Simulation summary

| Formula | Space group | Theory | Magnetic moment [μB/atom] |
|---|---|---|---|
| AgTaCl6 | R-3, no. 148 | r2SCAN | 0.00 |
| FeSeS | P21/c, no. 14 | r2SCAN | 0.00 |